Simulation summary

| Crystal | Symmetry | System | Functional | Remark | Result |
|---|---|---|---|---|---|
| α-cristobalite SiO2(101) slab terminated by 4.9 single Si–OH groups per nm² of surface | - | etch step (*O)3Si(CH3) + HF(g) → (*O)2SiF(CH3) + *OH (HF breaking the Si-O back bond), cell area 1.63 nm² | HSE06-D3(BJ)//r²SCAN+rVV10 | not checked against measurements | adsorption energy of the pre-reaction complex (negative if exothermic) -0.59 eV; ΔE (separated reactants → product) 0.57 eV; reaction energy from separated reactants to product at the most favorable site found -0.32 eV |
| Si (silicon) | - | defect pair of Ge on a lattice site and Cr at an interstitial site (Ge_Si–Cr_i), charge +1, spin 5/2, about C2v symmetry, nucleus: Si with 4 Si at 2.33 to 2.35 Å, 4.82 Å from the atom with the most spin, mean of 2 alike | PBEsol on HSE06 geometries | - | Voronoi spin population of the atom 0.024 electrons |
| the reaction Al(CH3)3Cl* → Al(CH3)2Cl* + CH3* on Mo(111) | - | - | rev-vdW-DF2 | this method puts whole depositions too far uphill | reaction energy for separately adsorbed reactants and products -1.49 eV |
| CNC(CH3)NC* → CNC(CH2)NC* + H* on Rh(111) | - | - | RPBE//rev-vdW-DF2 | - | transition-state energy relative to the adsorbed reactant 1.97 eV |
| hydroxylated monoclinic HfO2(-111) surface with terminal and bridging OH densities of 2.3 and 2.3 nm⁻², respectively | - | reaction O-Hf(NEtMe)3* + O → O-Hf(NEtMe)2(NMeCHMe)* + OH (hydrogen abstraction by a radical; following O-H* + Hf(NEtMe)4 → O-Hf(NEtMe)3* + HNEtMe; the grafted Hf is bonded to two O of the surface), 1.31 nm² supercell | RPBE//r²SCAN+rVV10 | not checked against measurements | reaction energy from separated reactants to separated products -0.77 eV; E_rxn at the most stable site found (separated products vs. separated reactants) -0.83 eV |
| gas-phase electron-impact dissociative ionization e + PFCl → PCl⁺ + F + 2e | - | - | CCSD(T)//ωB97X-D3(BJ) | not checked against measurements | thermodynamic threshold (T = 0 K) 13.96 eV |
| gas-phase reaction Si(nPr)Cl3 + HF → SiFCl3 + C3H8 | - | - | r²SCAN-D4//PBE0-D3(BJ) | not checked against measurements; the barrier from the reactants' complex may be much higher | ΔH^‡ at 298 K for one step, referenced to isolated reactants 149.4 kJ mol⁻¹ |
| substrate-free ZrO2 film 5 cation layers thick, cut parallel to the (-111) plane of the monoclinic P21/c crystal | - | clean surface, 1×2 supercell | one-shot HSE06 on r²SCAN+rVV10 orbitals and geometries | not checked against measurements; the k-mesh can miss a band edge | χ (bulk CBM, two-surface average) 2.58 eV |
| amorphous mixed oxide of indium, gallium and zinc in the atomic proportions 1:3:6 | - | O atom (neighbours Ga at 1.84 Å (which has 4 O), Ga at 1.96 Å (3 O), Zn at 2.08 Å (4 O), Zn at 2.14 Å (5 O); 3.02 Å from the defect) at an O vacancy holding two H (charge 0; as two H on metals; the missing O was bonded to 1 Ga and 3 Zn; nearest metals Zn at 2.0 Å, Zn at 2.1 Å, Ga at 2.6 Å, Zn at 2.8 Å and Zn at 3.3 Å) | HSE06 on r²SCAN geometries | such values missed their lab check; a learned potential made the glass | ¹⁷O quadrupole coupling C_Q (eQV_zz/h) -3.56 MHz; EFG asymmetry parameter η 0.84 |
| third transition state in the aqueous cleavage of the Sn-O bond of Sn(OH)3-OSn(OH)3 (a cluster model of SnO2) by two HF | - | 3 further explicit waters, etchant at 1 mol/L, its parts already together, a path on which the metal first binds the new group; at this point: Sn-O breaks | B3LYP-D4/C-PCM | - | Sn(central)–O(leaving) bond length 3.162 Å; imag. freq. (abs. value) 78 cm⁻¹ |
| W(100) without adsorbates | - | one impact of a neutral 25 eV He atom, incident along the normal, on a line that passes 0.53 Å from W at the top and 1.73 Å from W 1.5 Å below the top, slab at 0 K, at the moment of the greatest force on the projectile | RPBE on r²SCAN geometries | not checked against measurements; one trajectory, not a mean | potential energy referenced to the undisturbed surface and a distant projectile 19.50 eV |
| Zr4Al3 | P6/mmm | Zr on Al's site | PBEsol + dilute-defect thermodynamics with r²SCAN vibrations | not checked against measurements | base-10 logarithm of the equilibrium number of defects per lattice site at 400 °C in the stoichiometric compound -9.6; log₁₀ of the thermal-equilibrium defect concentration per lattice site at 400 °C for an 0.2 at.% Al excess -16.5; log₁₀ of the thermal-equilibrium defect concentration per lattice site at 400 °C for an 0.2 at.% Zr excess -2.7 |
| a-WO3 surface (4.1 OH nm⁻²) representing the native oxide of tungsten | - | MoCl5 adsorbed on a full inhibitor layer of butylphosphonic acid (bound by BuPO3H2 + OH* → PC4H10O3* + H2O; 1.4 per nm²), surface cell area 1.46 nm² | r²SCAN+rVV10 | one patch of a glass that a learned potential made | closest Cl···H contact, Cl of the molecule to H of the surface 2.05 Å; d(Mo_mol···O_inh), shortest 2.05 Å; height of the precursor's Mo relative to the undisturbed layer's topmost non-H atom -0.2 Å; Bader charge of the adsorbate -0.14 e |
| a single Al adatom at a close-packed step of Cu(100) | - | - | DFT (PBEsol) | the same calculation in r2SCAN+rVV10 missed its lab check on barriers | activation energy for adatom hopping on the upper terrace 0.549 eV; diffusion barrier for hopping along the lower step edge 0.345 eV; descent saddle-point energy for the hop mechanism, relative to the upper-edge adsorption site 0.768 eV; Ehrlich–Schwöbel barrier via hopping (saddle-point energy at the step minus that on the terrace) 0.297 eV; step-down diffusion barrier via atomic exchange, relative to the upper-edge site 0.408 eV; saddle-point energy for step descent by exchange relative to the terrace-diffusion saddle point -0.063 eV |
| low-density a-InGaZnO4 model with ρ = 4.75 g·cm⁻³ | - | Ga atom (bonded to 4 O; 3.97 Å from the defect) at an O vacancy holding two H (charge 0; as two H on metals; the missing O was bonded to 2 In and 1 Ga; nearest metals Ga at 1.7 Å, In at 2.0 Å, In at 2.4 Å, Ga at 3.3 Å and Zn at 3.8 Å) | DFT (r2SCAN) | such values missed their lab check; a learned potential made the glass | C_Q(⁷¹Ga) 18.3 MHz; EFG asymmetry parameter η 0.88 |
| bare W(110) versus amorphous Si3N4 with surface densities of 4.3 nm⁻² NH2 and 4.3 nm⁻² NH | - | initial uptake of tetrakis(dimethylamido)hafnium after the inhibitor trimethylamine (100 Pa; a layer with a one-molecule gap in each cell wherever it stays), precursor supplied at 10 Pa | transition-state theory on rev-vdW-DF2//r²SCAN+rVV10 (no better than guessing on published processes) | this method missed its lab check on sticking probabilities; first steps on ideal surfaces, not a film's selectivity; one patch of a glass that a learned potential made; the slab has a lower form; this approach missed its lab check on selectivity | log10 of the uptake selectivity for W(110) over Si3N4 (ratio of rates) at 150 °C -10.0; log10 of the uptake selectivity for W(110) over Si3N4 (ratio of rates) at 250 °C -8.1; log10 of the uptake selectivity for W(110) over Si3N4 (ratio of rates) at 350 °C -6.8 |
| β-silicon nitride | - | defect pair of an Al substitutional on Si and the N vacancy (AlSi–VN), charge +2, on the N site with 3 Si at 1.73 Å, atom: Si with 3 N at 1.66 Å, 2.4 Å from the defect | HSE06 ΔSCF on r²SCAN geometries | such values missed their lab check; the frozen core may make Si's shifts 10 to 20% too large | Si 2p binding energy shift with respect to the pristine bulk 1.87 eV |
| first-formed intermediate of the etch step in which aqueous HF2⁻ breaks the Si-N linkage of the silicon nitride model compound Si(NH2)2F-NH2 | - | 3 further explicit waters, etchant at 1 mol/L, associative path; at this point: adduct | B3LYP-D4/C-PCM | - | Si(central)–N(leaving) bond length 1.735 Å |
| AlAs (aluminum arsenide) | - | Hf substitutional on Al (HfAl), charge state +1 | r²SCAN + T-matrix | not checked against measurements; the defect's scattering is probably a little low; a weak resonance can come from the cell's size | frequency of resonant phonon scattering 1.8 THz |
| two-atom system of uncharged Mg and Ag in free space | - | in the lowest electronic state located | scalar-relativistic r²SCAN | - | HOMO eigenvalue at an interatomic distance of 0.5 Å -5.96 eV; HOMO eigenvalue at an interatomic distance of 0.6 Å -5.77 eV; HOMO eigenvalue at an interatomic distance of 0.7 Å -4.65 eV; HOMO eigenvalue at an interatomic distance of 0.8 Å -4.86 eV; HOMO eigenvalue at an interatomic distance of 0.9 Å -4.82 eV; HOMO eigenvalue at an interatomic distance of 1 Å -4.17 eV |
| Si–Ge bond oxidation in SiH2(OH)-GeH3 (SiGe model cluster) by aqueous HO2⁻ | - | 3 more waters included explicitly, 1 mol dm⁻³ etchant, oxidation proceeds stepwise | PBE0-D3(BJ)/SMD//B3LYP-D4 | this method missed its lab check; ωB97M-V's barriers for Ge and SiGe are far above those from measured etch rates | effective activation Gibbs energy at 25 °C (maximum rise above the lowest preceding minimum, reactants included) 40.9 kJ mol⁻¹; log₁₀(k_TST/s⁻¹) per bond (25 °C, [etchant] = 1 M) 5.6 |
| bare AlAs(110) surface | - | reaction Sb (adatom) + As (top layer) → Sb (top layer) + As (adatom) (an adatom's exchange into the top layer), 1.36 nm² supercell | r²SCAN+rVV10 | - | zero-point correction to the activation barrier -0.01 eV; ZPE contribution to the reaction energy ΔE 0.00 eV |
| pseudomorphic Ge on Si(001) | - | model's 20 Ge atoms bonded to two Ge and two Si in the Ge in a stack | PBEsol on HSE06 geometries | atoms' shifts narrowly missed their lab check; one small model of the interface | average initial-state Ge 2p core-level binding energy shift with respect to the mean line position within the germanium -0.03 eV; min. initial-state Ge 2p CLS (vs. Ge interior average) -0.03 eV; maximum initial-state contribution to the Ge 2p binding-energy shift relative to the average line in the Ge interior -0.03 eV |
| bare Ru(0001) | - | Ru atom (in C8H10ORu; bonded to 7 C, and to 3 Ru of the surface) of reacted RuCpEt(CO)2 (split into C8H10ORu (on Ru) and CO (on Ru)), coverage 0.99 per nm² | r²SCAN ΔSCF on r²SCAN+rVV10 geometries | not checked against measurements; other products may be lower; less sure for a transition metal in a compound | core-level Ru 3d5/2 binding-energy shift (relative to Ru bonded to 8 C in gaseous RuCpEt(CO)2, after adding the adsorbate-free surface's work function) -1.89 eV; initial-state part of the Ru 3d5/2 shift (relative to Ru bonded to 8 C in gaseous RuCpEt(CO)2, after adding the adsorbate-free surface's work function) 1.02 eV; final-state (screening) part of the Ru 3d5/2 shift (relative to Ru bonded to 8 C in gaseous RuCpEt(CO)2, after adding the adsorbate-free surface's work function) -2.91 eV |